LAK with a full core hole on r²SCAN geometries run on amorphous gallium zinc oxide with an atomic Ga:Zn ratio of 5:1, O atom (neighbours Ga at 1.85 Å (which has 4 O), Ga at 1.91 Å (5 O), Ga at 1.95 Å (5 O)), defect-free, quenched sample 5, 1 eV broadening, energy scale calibrated to ZnO's measured peak (remark: such values missed their lab check; a learned potential made the glass) finished: leading-edge position of the O K-edge XAS at σ_abs = 0.25 Mb = 532.85 eV, E_centroid (O K-edge XAS, 528–548 eV) = 539.04 eV, photon energy of the 1st of 3 absorption maxima at the oxygen K edge = 534.8 eV, O K-edge absorption peak energy (2nd of 3 peaks) = 542.7 eV, O K-edge XANES peak position (peak 3 of 3) = 544.6 eV
rev-vdW-DF2 run on dimerized Si(100) slab (2×1 reconstruction, one terminal H per dimer atom), band of the C-C stretch of CH bonded to two C (mixed with the bend of CH bonded to two C; the 2nd highest in wavenumber of 4 such; one mode per cell) at the reacting site after the step Si-H* + SiPh(OMe)3 → Si-SiPh(OMe)2* + MeOH, 1.2 nm² cell (remark: the product may have lower forms) finished: harmonic frequency = 1333 cm^-1
DFT-HSE06 run on cubic yttrium sesquioxide, (V(O) + Si(Y)) complex, charge +2, spin 1/2, on the Y site with 6 O at a mean 2.28 Å, about C1 symmetry, nucleus: O with 1 Si at 1.68 Å and 3 Y at 2.46 to 2.76 Å, 2.46 Å from the atom with the most spin finished: ¹⁷O isotropic hyperfine coupling constant = -13.6 MHz, ¹⁷O anisotropic HFCC A_aniso (A∥ = A_iso + 2A_aniso) = -2.32 MHz, ¹⁷O CQ = -3.98 MHz, asymmetry parameter η = 0.08, net unpaired spin inside the atomic Voronoi polyhedron = 0.045 electrons, integrated s spin density inside the atomic PAW sphere = 0.002 electrons
DFT-r2SCAN run on amorphous mixed oxide of indium, gallium and zinc in the atomic proportions 3:1:1, O atom (bonded to 1 In and 2 Ga; 3.77 Å from the defect) at interstitial H (charge -1; as a hydroxyl; nearest metals Ga at 2.5 Å, In at 2.6 Å, In at 2.7 Å, Zn at 2.8 Å and In at 2.8 Å) (remark: not checked against measurements; a learned potential made the glass; it may ionize in a larger cell; metals trap two of the electrons, and in HSE06 such forms are almost never as stable as charge +1; without the cell's charged background, about 0.2 eV higher per unit of positive charge; with the core hole its sign may differ) finished: O 1s BE shift (initial state only) vs. mean O BE of the defect-free film = -0.24 eV, initial-state O 1s core-level shift (CLS) from the same atom's binding energy in the pristine structure = 0.10 eV
ωB97M-V//PBE0-D3(BJ) run on gas-phase reaction Fe(CO)4(thf) → Fe(CO)3(thf) + CO, thf: tetrahydrofuran (remark: this method missed its lab check; unsure, as CCSD(T) disagrees; a ground state's spin is unsure) finished: reaction Gibbs energy, ΔrG, at T = 298 K and p = 1 bar = 32 kJ mol⁻¹, reaction Gibbs energy, ΔrG, at T = 500 K and p = 1 bar = -7 kJ mol⁻¹, reaction Gibbs energy, ΔrG, at T = 700 K and p = 1 bar = -46 kJ mol⁻¹
rev-vdW-DF2 run on CH3N(CH2)NH/Pt(111) finished: net charge of the adsorbed species by Bader analysis = -0.10 e, Δφ on adsorption at 1.29 nm² per adsorbate = -1.17 eV, ω_max of the adsorbate (harmonic) = 3282 cm^-1
LAK ΔSCF on r²SCAN geometries run on o-phase Hf0.5Zr0.5O2 with W(001) top and bottom electrodes, Hf atom (bonded to 3 O at 2.03 to 2.10 Å, 2 W at 3.12 to 3.29 Å and 1 Hf at 3.39 Å; 2.3 Å from the defect's centre; 2.1 Å into the orthorhombic Hf0.5Zr0.5O2 from the electrode's outer plane that the polarization points towards) at an O vacancy (4.1 Å into the orthorhombic Hf0.5Zr0.5O2 from the electrode's outer plane that the polarization points towards) in a stack (remark: atoms' shifts narrowly missed their lab check; one small model of the interface; the oxide's binding energies are probably too high) finished: Hf 4f chemical shift with respect to HfF4 vapour (solid's binding energy from the Fermi level, vapour's from the vacuum level) = -9.64 eV
DFT-r2SCAN run on ZrC (Fm-3m), Sn migration by the interstitial mechanism finished: Bader charge on Sn at the saddle point = 0.72 e, Sn magnetic moment at the saddle point = 0 μ_B, V_rel (saddle point) = 30.4 Å3, minimum Sn-C distance at the transition state = 2.00 angstrom, minimum Sn-Zr distance at the transition state = 2.39 angstrom
rev-vdW-DF2 run on bare Ge(100), with buckled dimers (p(2×2)), band of the Mo-Ge stretch of Ge bonded to three Ge and Mo (mixed with the motion of the slab's own bonds; one mode per cell) at the reacting site after the step MoO2Cl* → MoO2* + Cl* (earlier: MoO2Cl2 dissociates at its bond to Cl), 1.3 nm² cell (remark: not checked against measurements; the product may have lower forms) finished: out-of-plane IR intensity per cell = 0.0 km/mol
rev-vdW-DF2 on r²SCAN+rVV10 geometries run on porous organosilicate glass (SiCOH) with two methyl groups to three Si (modelled as Si27C18O45H54), reaction Si-O + H2S → Si-SH + H-O of one molecule with one Si-O bond, at one 1.63 Å bond picked for a low product, with the attacked Si bonded to 3 O and 1 C, and the leaving O to 2 Si at an angle of 151° to the bond (remark: the same calculation in r2SCAN+rVV10 missed its lab check on reaction energies; the glass is a bond-switching model) finished: energy of reaction from the separated gas molecule and glass, negative when energetically favored = 0.11 eV
PBEsol ΔSCF on r²SCAN+rVV10 geometries run on amorphous SiO2 with 4.1 F per nm², N atom (bonded to 3 C, and to Si of the surface) of intact adsorbed NMe3, coverage 0.69 per nm² (remark: not checked against measurements; one small patch, and a learned potential made the glass; the surface is metastable, as it has a lower form) finished: core-level N 1s binding-energy shift (relative to N bonded to 3 C in gaseous NMe3) = 1.92 eV
optB86b-vdW on r²SCAN geometries run on tungsten mononitride (Pm-3m, cubic), K(i) (remark: not checked against measurements) finished: heat of solution of K from bulk potassium = 5.60 eV
r²SCAN on HSE06 geometries run on hexagonal lanthanum sesquioxide, Fe(La), charge +2, spin 7/2, about Cs symmetry, nucleus: La with 7 O at 2.34 to 2.72 Å, 3.41 Å from the atom with the most spin, mean of 2 alike (remark: hardly checked against measurements for such a metal; the isotropic part lacks core polarization) finished: ¹³⁹La Fermi contact hyperfine coupling = 4.67 MHz, ¹³⁹La dipolar hyperfine term A_dip (A∥ = A_iso + 2A_dip) = 0.64 MHz
r²SCAN molecular dynamics run on WSe2, recoiling W atom, 2H polytype, bonded to 6 Se, 150-atom cell at 0 K, at r2SCAN+rVV10's lattice, kicked about 3° off [10-10], 65° from pointing at a bonded neighbour, on a line that passes 1.5 Å from the W atom 2.9 Å ahead finished: maximum kinetic energy of any atom other than the PKA at a recoil energy of 6.91 eV = 0.3 eV, maximum kinetic energy of any atom other than the PKA at a recoil energy of 11.9 eV = 2.5 eV, maximum kinetic energy of any atom other than the PKA at a recoil energy of 14.3 eV = 2.8 eV, maximum kinetic energy of any atom other than the PKA at a recoil energy of 17.2 eV = 3.4 eV, maximum kinetic energy of any atom other than the PKA at a recoil energy of 20.6 eV = 4.3 eV, maximum kinetic energy of any atom other than the PKA at a recoil energy of 24.8 eV = 5.5 eV
DFT-r2SCAN run on β-trisilicon tetranitride (P6_3/m, hexagonal), (Ge(Si) + Ge(Si)) complex, net spin 0 μB at charge 0 and 1 μB at charge -1 (remark: one charge is never the lowest (negative U); the pair isn't bound at some charges; from an extrapolated curve; such barriers missed their lab check, and real ones can be far lower) finished: classical activation energy for electron capture at charge 0, from the CC diagram = 0.28 eV, Marcus barrier for conduction-band electron capture by the 0 charge state = 0.29 eV, Eb (Marcus), hole capture, q = -1 = 1.87 eV
rev-vdW-DF2 run on ligand loss on Rh(100) (Rh(acac)3* → Rh(acac)2* + acac*), acac: acetylacetonate (remark: this method puts whole depositions too far uphill) finished: ΔrE for separately adsorbed species = -1.78 eV
ωB97M-V//r²SCAN+rVV10 run on fluorinated α-Al2O3(0001) with 15.3×10¹⁴ F/cm², ligand transfer F* + SiCl4 → Cl* + SiFCl3, which hands Cl to a top Al atom (originally bonded to 3 O and 3 F; already with 2 Cl in place of as many F), 1.37 nm² cell (remark: not checked against measurements; a state may be metastable) finished: E_rxn for the most stable form of the surface found, isolated reactants to isolated products = 0.81 eV
DFT-r2SCAN run on heavily doped CdTe (F-43m) with 3.12% substitution of Cd by In ([In] = 4.5×10²⁰ cm⁻³), periodic array of neutral dopants, at the undoped r2SCAN+rVV10 lattice, no spin-orbit coupling (remark: not checked against measurements; its carriers are neither clearly free nor bound) finished: total spin moment per impurity = 0.67 μ_B, magnetic moment of the indium atom = 0.18 μ_B, mag. moment on the atoms bonded to In = 0.28 μ_B
DFT-r2SCAN run on amorphous In-Ga-Zn oxide (In:Ga:Zn = 1:2:1), H atom (of a hydroxyl; nearest O at 0.970 and 2.20 Å; its O has Ga at 1.93 Å (which has 5 O), Ga at 1.93 Å (4 O)) at interstitial H (charge +1; as a hydroxyl; nearest metals Ga at 2.5 Å, Ga at 2.5 Å, Zn at 2.9 Å, In at 3.0 Å and In at 4.0 Å) (remark: such values missed their lab check, which had only other elements; a learned potential made the glass; includes a lasting rearrangement of the glass) finished: ²H C_Q = 0.282 MHz, electric field gradient asymmetry parameter = 0.09
ωB97M-V/SMD//B3LYP-D4 run on fifth intermediate in the aqueous cleavage of the Si-N bond of Si(NH2)2(OH)-NH2 (a cluster model of silicon nitride) by HF with H3PO4, 3 further explicit waters, etchant at 1 mol/L, its parts already together, associative path; at this point: adduct finished: Si–N(leaving group) Wiberg bond index = 0.48, central Si atomic charge (IAO) = 1.83 e, IAO atomic charge on the departing N atom = -0.77 e, bond order (Wiberg) of the new Si–F linkage = 0.53
r²SCAN with half a core hole run on a-InGaZnO4 cooled at a rate of 270 × 10¹² K/s, O atom (neighbours Zn at 1.99 Å (which has 3 O), Ga at 1.99 Å (5 O), Ga at 2.05 Å (5 O), In at 2.20 Å (6 O); 2.74 Å from the defect) at an O vacancy (charge 0; the missing O was bonded to 1 Ga and 2 Zn; nearest metals Ga at 1.5 Å, Zn at 1.7 Å, Zn at 1.9 Å, Ga at 2.7 Å and Ga at 2.7 Å) (remark: such values missed their lab check; a learned potential made the glass; includes a lasting rearrangement of the glass) finished: O K-edge XAS onset shift vs. the same atom in the defect-free structure = 0.09 eV, centre-of-gravity shift of the O K-edge absorption spectrum with respect to the same atom in the defect-free cell = -0.48 eV
optB88-vdW//rev-vdW-DF2 run on SiH2I2 adsorbed on Ni/Si-terminated NiSi(111) precovered with 1.3 iPr-amd per nm², 1.54 nm² cell, iPr-amd: N,N'-diisopropylacetamidinate (remark: the same calculation in rev-vdW-DF2 missed its lab check on clean surfaces; an adsorbed state may be short-lived; the clean surface's cell may differ in width; it binds differently on the clean surface) finished: adsorption energy penalty vs. the clean surface (positive = weaker binding) = -0.06 eV
PBEsol ΔSCF on HSE06 geometries run on SiO2 layer on the (001) surface of silicon, O atom (bonded to 2 Si at 1.64 to 1.65 Å with an angle of 153°; 3.9 Å from the defect's centre; 0.3 Å into the Si from the interface) at a Si dangling bond (backed by three Si, a model of the Pb1 centre) with added S (charge 0; spin moment 1 μB; 0.3 Å into the Si from the interface) in a stack (remark: atoms' shifts narrowly missed their lab check; one small model of the interface) finished: initial-state O 1s binding energy shift relative to the same atom in the defect-free structure = -0.05 eV, ΔEB^final(O 1s), screening term only, vs. the same atom without the defect = -0.02 eV
RPBE on r²SCAN geometries run on columbium carbide (Fm-3m, cubic), Cr(Nb) (remark: not checked against measurements; the ideal crystal is unstable in this method) finished: Cr impurity formation energy, referenced to bulk Cr and bulk Nb = 1.78 eV